Relaxed structures from a DFT study of HCO adsorbed on Ir(211) precovered with 12.8 F per nm²

They can include metastable forms and reference structures, such as a clean host or a free molecule. Learned potentials proposed many of the starting structures, and made any amorphous part.

A slab (CF14HIr72O), relaxed in rev-vdW-DF2 with the first 36 atoms held:
89
Lattice="10.5678 0 0 -2.1136 10.3543 0 0 0 25" pbc="T T F"
Ir 9.511 0.863 6
Ir 7.397 2.589 6
Ir 5.284 4.314 6
Ir 3.17 6.04 6
Ir 1.057 7.766 6
Ir -1.057 9.492 6
Ir 3.523 0 6.788
Ir 1.409 1.726 6.788
Ir -0.705 3.451 6.788
Ir 7.75 5.177 6.788
Ir 5.636 6.903 6.788
Ir 3.523 8.629 6.788
Ir 5.988 0.863 7.575
Ir 3.875 2.589 7.575
Ir 1.761 4.314 7.575
Ir -0.352 6.04 7.575
Ir 8.102 7.766 7.575
Ir 5.988 9.492 7.575
Ir 0 0 8.363
Ir 8.454 1.726 8.363
Ir 6.341 3.451 8.363
Ir 4.227 5.177 8.363
Ir 2.114 6.903 8.363
Ir 0 8.629 8.363
Ir 2.466 0.863 9.151
Ir 0.352 2.589 9.151
Ir 8.806 4.314 9.151
Ir 6.693 6.04 9.151
Ir 4.579 7.766 9.151
Ir 2.466 9.492 9.151
Ir 7.045 0 9.938
Ir 4.932 1.726 9.938
Ir 2.818 3.451 9.938
Ir 0.705 5.177 9.938
Ir -1.409 6.903 9.938
Ir 7.045 8.629 9.938
Ir 9.497 0.846 10.721
Ir 7.382 2.559 10.729
Ir 5.288 4.29 10.704
Ir 3.161 6.027 10.676
Ir 1.035 7.764 10.701
Ir -1.076 9.47 10.739
Ir 1.405 1.712 11.503
Ir 9.849 3.438 11.5
Ir 7.741 5.175 11.504
Ir 5.622 6.867 11.504
Ir 3.505 8.594 11.49
Ir 1.403 10.351 11.507
Ir 5.996 0.868 12.34
Ir 3.879 2.606 12.299
Ir 1.76 4.317 12.31
Ir -0.358 6.042 12.3
Ir 5.991 9.444 12.291
Ir 8.095 7.772 12.382
Ir 6.371 3.49 13.045
Ir 4.209 5.154 13.003
Ir 2.097 6.881 13.004
Ir 0.047 0.06 13.057
Ir 8.503 1.769 13.053
Ir 0.046 8.677 13.055
Ir 2.506 0.919 13.803
Ir 0.381 2.623 13.784
Ir 8.834 4.344 13.787
Ir 6.666 6.038 13.813
Ir 4.541 7.716 13.794
Ir 2.5 9.417 13.794
Ir 4.873 10.208 14.549
Ir 2.85 3.548 14.575
Ir 0.744 5.271 14.561
Ir 9.138 6.78 14.621
Ir 6.876 8.529 14.63
Ir 4.889 1.442 14.818
F 8.226 1.412 15.114
F 6.181 3.022 15.085
F -0.178 8.382 15.134
F 8.193 10.079 15.097
F 8.524 3.92 15.634
F 6.247 5.552 15.627
F 4.047 7.199 15.599
F 2.1 0.568 15.678
F 0.165 2.377 15.683
O 2.219 9.265 15.911
F 2.24 4.942 16.003
C 4.446 0.114 16.201
F 3.84 2.739 16.178
F -0.306 5.884 16.225
F 7.996 7.607 16.158
F 5.704 9.335 16.248
H 4.254 0.461 17.234

A slab (CF14HIr72O), relaxed in rev-vdW-DF2 with the first 36 atoms held:
89
Lattice="10.5678 0 0 -2.1136 10.3543 0 0 0 25" pbc="T T F"
Ir 9.511 0.863 6
Ir 7.397 2.589 6
Ir 5.284 4.314 6
Ir 3.17 6.04 6
Ir 1.057 7.766 6
Ir -1.057 9.492 6
Ir 3.523 0 6.788
Ir 1.409 1.726 6.788
Ir -0.705 3.451 6.788
Ir 7.75 5.177 6.788
Ir 5.636 6.903 6.788
Ir 3.523 8.629 6.788
Ir 5.988 0.863 7.575
Ir 3.875 2.589 7.575
Ir 1.761 4.314 7.575
Ir -0.352 6.04 7.575
Ir 8.102 7.766 7.575
Ir 5.988 9.492 7.575
Ir 0 0 8.363
Ir 8.454 1.726 8.363
Ir 6.341 3.451 8.363
Ir 4.227 5.177 8.363
Ir 2.114 6.903 8.363
Ir 0 8.629 8.363
Ir 2.466 0.863 9.151
Ir 0.352 2.589 9.151
Ir 8.806 4.314 9.151
Ir 6.693 6.04 9.151
Ir 4.579 7.766 9.151
Ir 2.466 9.492 9.151
Ir 7.045 0 9.938
Ir 4.932 1.726 9.938
Ir 2.818 3.451 9.938
Ir 0.705 5.177 9.938
Ir -1.409 6.903 9.938
Ir 7.045 8.629 9.938
Ir 9.489 0.864 10.7
Ir 7.373 2.567 10.735
Ir 5.274 4.297 10.727
Ir 3.156 6.013 10.735
Ir 1.058 7.742 10.699
Ir -1.065 9.479 10.683
Ir 1.389 1.697 11.505
Ir 9.862 3.435 11.508
Ir 7.744 5.17 11.508
Ir 5.631 6.887 11.505
Ir 3.512 8.612 11.495
Ir 1.388 10.332 11.497
Ir 3.843 2.575 12.285
Ir -0.345 6.03 12.292
Ir 8.112 7.774 12.346
Ir 6.005 9.485 12.251
Ir 5.989 0.892 12.351
Ir 1.775 4.295 12.364
Ir 2.149 6.944 13.05
Ir -0.011 8.604 13.01
Ir 8.438 10.337 13.007
Ir 8.493 1.772 13.055
Ir 6.379 3.512 13.061
Ir 4.28 5.222 13.055
Ir 2.438 0.807 13.801
Ir 0.372 2.558 13.812
Ir 8.843 4.348 13.794
Ir 6.733 6.088 13.801
Ir 4.609 7.807 13.782
Ir 2.412 9.464 13.795
Ir 2.76 3.278 14.62
Ir 0.623 5.122 14.605
Ir -1.278 6.925 14.582
Ir 7.027 8.765 14.564
Ir 4.825 1.551 14.676
Ir 4.79 10.26 14.659
F 8.127 1.495 15.126
F 6.096 3.137 15.114
F 4.019 4.873 15.096
F 1.902 6.687 15.138
F 2.018 0.23 15.604
F -0.004 2.058 15.632
F 8.497 3.971 15.643
F 4.319 7.378 15.639
F 6.506 5.802 15.687
F 8.587 8.382 15.886
O 2.386 9.366 15.882
C 3.197 10.351 16.046
F 1.625 4.191 16.164
F 5.995 9.401 16.223
F 3.73 2.374 16.258
F -0.518 6.101 16.261
H 5.56 0.299 17.081

A slab (CF14HIr72O), relaxed in rev-vdW-DF2 with the first 36 atoms held:
89
Lattice="10.5678 0 0 -2.1136 10.3543 0 0 0 25" pbc="T T F"
Ir 9.511 0.863 6
Ir 7.397 2.589 6
Ir 5.284 4.314 6
Ir 3.17 6.04 6
Ir 1.057 7.766 6
Ir -1.057 9.492 6
Ir 3.523 0 6.788
Ir 1.409 1.726 6.788
Ir -0.705 3.451 6.788
Ir 7.75 5.177 6.788
Ir 5.636 6.903 6.788
Ir 3.523 8.629 6.788
Ir 5.988 0.863 7.575
Ir 3.875 2.589 7.575
Ir 1.761 4.314 7.575
Ir -0.352 6.04 7.575
Ir 8.102 7.766 7.575
Ir 5.988 9.492 7.575
Ir 0 0 8.363
Ir 8.454 1.726 8.363
Ir 6.341 3.451 8.363
Ir 4.227 5.177 8.363
Ir 2.114 6.903 8.363
Ir 0 8.629 8.363
Ir 2.466 0.863 9.151
Ir 0.352 2.589 9.151
Ir 8.806 4.314 9.151
Ir 6.693 6.04 9.151
Ir 4.579 7.766 9.151
Ir 2.466 9.492 9.151
Ir 7.045 0 9.938
Ir 4.932 1.726 9.938
Ir 2.818 3.451 9.938
Ir 0.705 5.177 9.938
Ir -1.409 6.903 9.938
Ir 7.045 8.629 9.938
Ir 9.493 0.837 10.742
Ir 7.402 2.563 10.697
Ir 5.27 4.305 10.682
Ir 3.147 6.035 10.71
Ir 1.041 7.754 10.727
Ir -1.075 9.47 10.734
Ir 1.398 1.718 11.51
Ir 9.862 3.432 11.484
Ir 7.73 5.152 11.453
Ir 5.62 6.877 11.512
Ir 3.518 8.612 11.51
Ir 1.4 10.347 11.505
Ir 5.996 0.856 12.3
Ir 3.871 2.594 12.318
Ir 1.745 4.332 12.321
Ir -0.358 6.053 12.315
Ir 8.086 7.752 12.333
Ir 5.999 9.472 12.365
Ir 6.314 3.432 12.994
Ir 4.217 5.155 13.024
Ir 0.044 0.059 13.064
Ir 8.488 1.777 13.056
Ir 2.154 6.951 13.056
Ir 0.041 8.693 13.058
Ir 2.495 0.911 13.794
Ir 0.361 2.642 13.801
Ir 6.672 5.972 13.812
Ir 4.601 7.724 13.814
Ir 2.496 9.529 13.792
Ir 8.716 4.314 13.852
Ir 5.015 1.772 14.567
Ir 2.849 3.535 14.579
Ir 0.569 5.086 14.623
Ir 9.06 6.797 14.571
Ir 6.958 8.452 14.638
Ir 4.842 10.283 14.612
F 1.84 6.66 15.099
F -0.249 8.357 15.104
F 8.225 10.056 15.097
F 8.215 1.509 15.155
C 7.797 4.239 15.626
F 4.276 7.16 15.636
F 2.152 9.143 15.64
F 2.267 0.641 15.683
F 0.039 2.234 15.663
O 6.801 4.966 15.788
F 4.419 3.253 15.937
F 5.812 0.908 16.232
F 1.831 4.189 16.205
F 7.923 7.554 16.25
F 5.831 9.352 16.189
F -0.5 5.786 16.258
H 8.152 3.599 16.459

A slab (CF14HIr72O), relaxed in rev-vdW-DF2 with the first 36 atoms held:
89
Lattice="10.5678 0 0 -2.1136 10.3543 0 0 0 25" pbc="T T F"
Ir 9.511 0.863 6
Ir 7.397 2.589 6
Ir 5.284 4.314 6
Ir 3.17 6.04 6
Ir 1.057 7.766 6
Ir -1.057 9.492 6
Ir 3.523 0 6.788
Ir 1.409 1.726 6.788
Ir -0.705 3.451 6.788
Ir 7.75 5.177 6.788
Ir 5.636 6.903 6.788
Ir 3.523 8.629 6.788
Ir 5.988 0.863 7.575
Ir 3.875 2.589 7.575
Ir 1.761 4.314 7.575
Ir -0.352 6.04 7.575
Ir 8.102 7.766 7.575
Ir 5.988 9.492 7.575
Ir 0 0 8.363
Ir 8.454 1.726 8.363
Ir 6.341 3.451 8.363
Ir 4.227 5.177 8.363
Ir 2.114 6.903 8.363
Ir 0 8.629 8.363
Ir 2.466 0.863 9.151
Ir 0.352 2.589 9.151
Ir 8.806 4.314 9.151
Ir 6.693 6.04 9.151
Ir 4.579 7.766 9.151
Ir 2.466 9.492 9.151
Ir 7.045 0 9.938
Ir 4.932 1.726 9.938
Ir 2.818 3.451 9.938
Ir 0.705 5.177 9.938
Ir -1.409 6.903 9.938
Ir 7.045 8.629 9.938
Ir 9.498 0.851 10.684
Ir 7.375 2.578 10.706
Ir 5.267 4.298 10.729
Ir 3.156 6.028 10.736
Ir 1.044 7.742 10.735
Ir -1.064 9.46 10.707
Ir 1.379 1.71 11.502
Ir 9.859 3.415 11.502
Ir 7.744 5.143 11.479
Ir 5.628 6.905 11.465
Ir 3.51 8.635 11.49
Ir 1.391 10.336 11.504
Ir 5.988 0.847 12.299
Ir 3.827 2.602 12.286
Ir -0.33 5.994 12.295
Ir 8.114 7.776 12.29
Ir 6.007 9.503 12.336
Ir 1.755 4.306 12.384
Ir 8.424 1.702 13.019
Ir 8.439 10.335 13.015
Ir 6.359 3.49 13.056
Ir 4.287 5.254 13.066
Ir 2.189 6.958 13.07
Ir 0.04 8.659 13.052
Ir 2.433 0.862 13.788
Ir 0.317 2.545 13.809
Ir 8.797 4.271 13.789
Ir 6.724 6.089 13.757
Ir 2.51 9.541 13.806
Ir 4.628 7.779 13.88
Ir 4.85 1.674 14.537
Ir 9.072 6.763 14.537
Ir 7.007 0.137 14.61
Ir 2.741 3.277 14.631
Ir 0.543 5.063 14.632
Ir 7.196 8.587 14.612
F 4.02 4.857 15.121
F 1.89 6.604 15.122
F -0.252 8.311 15.107
F 6.077 3.227 15.153
F 2.012 0.393 15.605
F -0.085 2.058 15.623
F 8.424 3.797 15.625
F 6.726 10.352 15.608
F 2.13 9.125 15.667
C 4.374 7.434 15.937
F 3.806 2.285 16.217
F 1.621 4.138 16.178
F -0.607 5.902 16.215
H 3.464 8 16.282
F 6.467 0.019 16.447
F 7.525 8.079 16.441
O 5.092 6.758 16.59

A slab (F14Ir72), relaxed in rev-vdW-DF2 with the first 36 atoms held:
86
Lattice="10.5678 0 0 -2.1136 10.3543 0 0 0 25" pbc="T T F"
Ir 9.511 0.863 6
Ir 7.397 2.589 6
Ir 5.284 4.314 6
Ir 3.17 6.04 6
Ir 1.057 7.766 6
Ir -1.057 9.492 6
Ir 3.523 0 6.788
Ir 1.409 1.726 6.788
Ir -0.705 3.451 6.788
Ir 7.75 5.177 6.788
Ir 5.636 6.903 6.788
Ir 3.523 8.629 6.788
Ir 5.988 0.863 7.575
Ir 3.875 2.589 7.575
Ir 1.761 4.314 7.575
Ir -0.352 6.04 7.575
Ir 8.102 7.766 7.575
Ir 5.988 9.492 7.575
Ir 0 0 8.363
Ir 8.454 1.726 8.363
Ir 6.341 3.451 8.363
Ir 4.227 5.177 8.363
Ir 2.114 6.903 8.363
Ir 0 8.629 8.363
Ir 2.466 0.863 9.151
Ir 0.352 2.589 9.151
Ir 8.806 4.314 9.151
Ir 6.693 6.04 9.151
Ir 4.579 7.766 9.151
Ir 2.466 9.492 9.151
Ir 7.045 0 9.938
Ir 4.932 1.726 9.938
Ir 2.818 3.451 9.938
Ir 0.705 5.177 9.938
Ir -1.409 6.903 9.938
Ir 7.045 8.629 9.938
Ir 9.498 0.848 10.728
Ir 7.379 2.557 10.731
Ir 5.288 4.293 10.703
Ir 3.163 6.026 10.685
Ir 1.033 7.76 10.7
Ir -1.081 9.47 10.738
Ir 1.392 1.718 11.508
Ir 9.854 3.441 11.508
Ir 7.733 5.167 11.509
Ir 5.618 6.872 11.511
Ir 3.514 8.593 11.469
Ir 1.386 10.347 11.473
Ir 6.019 0.865 12.328
Ir 3.865 2.598 12.264
Ir 1.766 4.329 12.347
Ir -0.359 6.046 12.298
Ir 5.981 9.453 12.3
Ir 8.088 7.771 12.372
Ir 4.209 5.156 13.016
Ir 2.095 6.897 13.018
Ir 0.036 0.054 13.06
Ir 8.51 1.775 13.065
Ir 6.378 3.499 13.061
Ir 0.05 8.677 13.057
Ir 2.513 0.885 13.787
Ir 0.391 2.63 13.802
Ir 8.831 4.354 13.793
Ir 6.657 6.048 13.816
Ir 4.514 7.74 13.804
Ir 2.49 9.484 13.753
Ir 4.879 1.574 14.568
Ir 2.937 3.442 14.571
Ir 0.705 5.301 14.587
Ir 9.129 6.81 14.617
Ir 6.873 8.526 14.629
Ir 4.78 10.215 14.591
F 8.181 1.407 15.105
F 6.177 3.066 15.125
F -0.124 8.365 15.145
F 8.19 10.079 15.096
F 2.164 0.499 15.644
F 8.531 3.932 15.64
F 6.236 5.583 15.634
F 3.991 7.229 15.605
F 0.16 2.348 15.687
F 2.245 4.871 15.916
F 3.826 2.507 16.189
F 8.005 7.616 16.168
F 5.697 9.337 16.227
F -0.281 5.892 16.256
